{"formula": "NiAl5", "sg": "C2/m", "xc": "GGA-PBE", "smallest interatomic separation [Å]": 2.624}